Simulation summary

## ordered Hf₂CTe₀.₅Se₀.₅ in P6̄m2
SevenNet-l3i5 (machine-learned potential) results
shear modulus (Hill average): 62.91 GPa
Young's modulus (Hill average): 167.0 GPa
elastic constant C11: 250.3 GPa
elastic constant C12: 109.9 GPa
elastic constant C13: 122.0 GPa
elastic constant C33: 243.0 GPa